DFT results

Within r2SCAN, orthorhombic NbVO5 (#33) is found to have an electronic dielectric constant of 4.82, a frequency of the lowest-lying optic mode at the zone centre of 27 cm-1, a highest phonon frequency at Γ with the non-analytical term correction of 1047 cm-1 and an average frequency ω_avg of the polar lattice vibrations of 96 cm-1. alpha-titanium nitride bromide (#59) was studied in r2SCAN, where its electronic dielectric constant equals 7.79. tetragonal Na2BeSiO4 (#82) was studied in HSE06, where its electronic dielectric constant equals 2.48, its frequency of the lowest-lying optic mode at the zone centre equals 127 cm-1, its highest phonon frequency at Γ with the non-analytical term correction equals 1052 cm-1 and its Pekar factor 1/ε∞ − 1/ε_0 equals 0.273. tetragonal Na2SrTa2O7 (#139) was studied in r2SCAN, where its electronic dielectric constant equals 3.86, its lowest optical phonon frequency equals -44 cm-1 and its highest phonon frequency at Γ with the non-analytical term correction equals 864 cm-1. Within HSE06, cubic Tl3YF6 (#225) is found to have an electronic dielectric constant of 2.67, a frequency of the lowest-lying optic mode at the zone centre of -101 cm-1 and a highest phonon frequency at Γ with the non-analytical term correction of 492 cm-1. Within r2SCAN, LiMgF3 (R3c) is found to have an electronic dielectric constant of 1.95, a lowest optical phonon frequency of 167 cm-1, a highest phonon frequency at Γ with the non-analytical term correction of 644 cm-1 and a Pekar factor 1/ε∞ − 1/ε_0 of 0.365. rhombohedral LiAgSn2Te3 (#160) was studied in r2SCAN, where its electronic dielectric constant equals 21.22. Within r2SCAN, RbIBr2 (Pnma) is found to have an electronic dielectric constant of 3.91.